DFT results

orthorhombic O6RuSr2Zr (space group Amm2) (under 2 GPa) was studied in PBE, where its density of states within about 0.2 eV of the Fermi level equals 0.340 states/eV per atom, its spin polarisation near the Fermi level equals -7.26 % and its largest spin moment on one atom equals 1.113 μB.

Within PBEsol, tetragonal BiMgReSb (space group I4/mmm) (under 2 GPa) is found to have a density of states within about 0.2 eV of the Fermi level of 0.790 states/eV per atom.

orthorhombic Si4Ti2VZr (space group Pmm2) (under 8 GPa) was studied in r2SCAN, where its density of states within about 0.2 eV of the Fermi level equals 0.477 states/eV per atom.

cubic AgInSn (space group F-43m) was studied in PBE, where its density of states within about 0.2 eV of the Fermi level equals 0.306 states/eV per atom, its mean Fermi velocity equals 9.779 10⁵ m/s, its elastic constant C11 equals 40.56 GPa, its elastic constant C12 equals 41.79 GPa and its elastic constant C44 equals -1.70 GPa.